DFT results

- H3CO–Si(O)(O)–Si–CH3 dimers at +2% strain: DFT-PBE strain and crowding energy E_strain+crowding 0.68 eV per dimer, IP 3.66 eV
- Na3ScF6 (R3, #146): DFT-r2SCAN shear modulus 23 GPa, modulus of elasticity 59 GPa
- (011) La3Ni2Cu2Zn4 surface (Immm, #71): DFT-r2SCAN (remark: on (011), nearest to Cu and Ni) r2SCAN dissociative adsorption energy of CH4 (adjacent fragments) -0.28 eV
- (110) Nb3Au2 surface (I4/mmm, #139): r²SCAN+rVV10 surface formation energy 2.11 J/m²
- NdPt2H2 (P6/mmm, #191): DFT-r2SCAN (remark: 4f moments left out) net spin moment 0.00 μB/atom
- Rh2Ga3 (P-3m1, #164): DFT-PBE mean atomic volume 15.9 Å3/atom
- Ca3SbAs (Pnma): DFT-HSE06 calculated direct band gap 1.27 eV
- Ni3OsIr2Pt2 (P4/mmm, #123): DFT-r2SCAN ρ_calc 17.91 g/cm^3, energy relative to competing phases 30 meV per atom, atomization energy per atom 6.01 eV per atom, DOS at EF 1.03 per eV per atom